bare TiN(100), reaction Ru(dmbd)(CO)3 → Ru(CO)3* + dmbd* (Ru(dmbd)(CO)3 = tricarbonyl(2,3-dimethylbutadiene)ruthenium) at a full inhibitor layer of butanethiol (bound by BuSH → C4H9S* + ½ H2; 5.6 per nm²), less one molecule per cell,, 1.78 nm² cell by rev-vdW-DF2//r2SCAN+rVV10 (remark: not checked against measurements; from a constrained structure, not a true saddle; its electronic state is in doubt; the inhibitors move aside, over an unknown barrier; the reference layer relaxed to a lower form) → activation barrier (from the adsorbed state) 5.08 eV
Si-terminated CoSi₂(111) with one Co atom 3.8 Å below the surface replaced by Ti by rev-vdW-DF2 (remark: metastable, as the impurity lies lower away from the site) → height of Ti above the clean surface's top atoms -3.01 Å, displacement of Ti from the lattice site 0.76 Å, distance from Ti to the nearest Si 2.45 Å, Bader charge of Ti 1.08 e, largest displacement of a host atom 1.03 Å